DFT results

GaBAsSb [I2_12_12_1, #24]
functional: PET-OMat-S+D3(BJ) (machine-learned potential)
shear modulus (VRH average): 50.84 GPa
isotropic Young's modulus in the Voigt–Reuss–Hill (VRH) scheme: 125.8 GPa
highest Γ-point phonon frequency of the simulation cell: 567.2 cm-1
polycrystalline Poisson's ratio ν (Hill average): 0.237
empirical Vickers hardness estimate: 7.676 GPa
longitudinal sound speed in the polycrystalline material: 5.083 km s⁻¹

Hf3TaCN3 [Pmmm, #47]
functional: r2SCAN
density: 13.86 g/cc
⟨dNN⟩: 2.254 Å
a: 3.197 Å
lattice constant b: 4.518 Å
unit-cell edge length c: 6.390 Å
average of the 6 shortest interatomic distances from the Ta site: 2.252 Å

K2TeS2 [Cmc21], on the lattice of Rb2TeS2
functional: HISS
remark: without LO-TO splitting
ω_max(Γ): 371 cm-1

GaAlNP [P3m1], +3% uniaxial strain along [0001]
functional: MACE-MPA-0+D3(BJ) (machine-learned potential)
E_strained − E_unstrained: 7.167 meV/atom
uniaxial stress (tension positive): 5.062 GPa

Al3NP2 [P3m1, #156], at p = 10 GPa
functional: HSE06
volumetric strain: -7.691 %

Ti2Rh4Ni2B (titanium rhodium nickel boride) [I4/mmm, #139]
functional: r2SCAN
average DOS within approximately ±0.2 eV of the Fermi level: 0.638 states/eV per atom

CsTlTeSe4 [Cm, #8]
functional: DD-r²SCANH
computed bandgap: 1.70 eV

AlAsSiSe [P3m1]
functional: PBEsol+D3(BJ)
E_f: -0.30 eV per atom